Calculated properties

Formula	Functional	Remark	low-frequency dielectric constant
a-In₀.₆₁Ga₀.₂₆Sn₀.₁₃O₁.₅₆₅	DFT-r2SCAN	a learned potential made the glass	14.7
a-Zn₀.₄In₀.₃₄Sn₀.₂₆O₁.₄₃	DFT-r2SCAN	a learned potential made the glass	15.3
amorphous 67.9SnO2–19Ga2O3–13.1SiO2 (mol%)	DFT-r2SCAN	a learned potential made the glass	12.5
a-Zn₀.₃₈Al₀.₃₂B₀.₃O₁.₃₁	DFT-r2SCAN	a learned potential made the glass	8.26
amorphous Hf83Al17 oxide	DFT-r2SCAN	a learned potential made the glass	17.4
a-Si₀.₅₇Ca₀.₁₇Al₀.₁₄B₀.₁₂O₁.₇	DFT-r2SCAN	a learned potential made the glass	5.91
a-Hf₀.₈₁Al₀.₁₃Ti₀.₀₆O₁.₉₃₅	DFT-r2SCAN	a learned potential made the glass	19.9
a-Hf₀.₄₇La₀.₃Y₀.₁₅Ba₀.₀₈O₁.₆₉₅	DFT-r2SCAN	a learned potential made the glass	20.0